Computed values

* GaCuPrSrO5 (Cc): r2SCAN meta-GGA mass per unit volume 6.05 g/cc, decomposition energy (negative if stable) 3 meV/atom